Simulation summary

We ran HSE06 on monoclinic Cs₂MgTe₆U₂ (C2/m) and found that its computed minimum direct band gap is 1.99 eV. When monoclinic Ca₈Mg₂Ni (C2/m) is calculated with r2SCAN, the net spin moment is 0.00 μB/atom.